Task: estimate the r²SCAN+rVV10 with HSE06 band edges result for a $\mathrm{La_{Sr}}$ center in gamma-Sr$_2$GeSe$_4$ (Wyckoff site 4a, x = 0, y = 0, z = 0).
Answer: number of unpaired electrons in the +1 charge state 0.00, number of unpaired electrons in the 0 charge state 1 and number of unpaired electrons in the -1 charge state 0.00

Q: What does DFT (r2SCAN) give for the (11-20) GaZnAsS surface [R3m, #160] (GaZnAsS termination above GaZnAsS, from the bulk band edges)?
A: The electron affinity is 3.83 eV.

Task: estimate the r²SCAN with HSE06 band edges result for Ga vacancy in Zn3GaAlSe6 [R3].
Answer: ε(2-/3-) − E$_v$ 1.73 eV and E$_c$ − ε(2-/3-) 0.85 eV

Task: estimate the hybrid DFT (HSE06) result for Rh vacancy in Ti2RhIrAs2 [Pm] (site 1a at 0.19 0 0.56) (remark: further charges may be stable).
Answer: ε(+/0) − E$_v$ 0.99 eV, E$_c$ − ε(+/0) 0.73 eV, ε(0/-) − E$_v$ 1.01 eV and E$_c$ − ε(0/-) 0.71 eV